Within r²SCAN, the (001) surface of NaYSi4 in I-4m2 is found to have a surface energy of 0.70 J/m².

Within r²SCAN, NaBiS$_{2}$ in R$\bar{3}$m, rhombohedral is found to have a density of 5.14 g/cm³, an energy above competing phases of -95 meV/atom and a cohesive energy of 3.20 eV/atom.

SrSn$_{2}$P$_{2}$ in R$\bar{3}$m, rhombohedral was studied in r²SCAN+rVV10, where its density equals 4.98 g/cm³, its energy above competing phases equals -26 meV/atom and its cohesive energy equals 3.80 eV/atom.

Li3Nb4VO12 in P1 was studied in r²SCAN, where its bulk modulus equals 135 GPa.

The (104) facet of PrMn$_{2}$Ge$_{2}$ in I4/mmm, tetragonal was studied in r²SCAN, where its work function equals 3.71 eV.

The (100) facet of Rh2O3(II)-type In$_{2}$O$_{3}$ was studied in the study of adsorption in HSE06 (starting from r²SCAN's structures), where its adsorption energy of OH by HSE06 equals 1.82 eV.

Within r²SCAN+rVV10, Ba$_{4}$In$_{6}$O$_{13}$ in Iba2, orthorhombic is found to have an elongation of the equilibrium shape of 1.14.

Within r²SCAN, Sm$_{3}$GaS$_{6}$ in Pnnm, orthorhombic is found to have a bulk modulus of 85 GPa.